First-principles data

| Formula | Method | Energy of formation [eV/atom] |
|---|---|---|
| weberite calcium pyroantimonate | DFT-HSE06 | -2.2 |